formula  system  functional  remark  result
non-crystalline In-Ga oxide of metal composition In:Ga = 1:5  Ga atom (neighbours O at 1.85, 1.85 and 1.87 Å; H at 1.54 Å; nearest metal Ga at 3.04 Å; 1.54 Å from the defect) at an O vacancy holding one H (charge -1; as H on metal; the missing O was bonded to 1 In and 2 Ga; nearest metals Ga at 1.6 Å, Ga at 2.0 Å, In at 2.2 Å, Ga at 3.3 Å and Ga at 3.3 Å)  LAK on r2SCAN geometries  such values missed their lab check; a learned potential made the glass; metals trap two of the electrons, and in HSE06 such forms are almost never as stable as charge +1  quadrupole coupling C_Q of ⁷¹Ga -21.9 MHz; field-gradient asymmetry η 0.40
amorphous Ga-Zn oxide (Ga:Zn = 1:1)  Ga atom (bonded to 4 O; 3.46 Å from the defect) at interstitial H (charge -1; as a hydroxyl; nearest metals Zn at 2.4 Å, Ga at 2.5 Å, Ga at 2.6 Å, Zn at 2.6 Å and Ga at 2.9 Å)  HSE06 on r2SCAN geometries  such values missed their lab check; a learned potential made the glass; metals trap two of the electrons  quadrupole coupling C_Q of ⁷¹Ga -9.5 MHz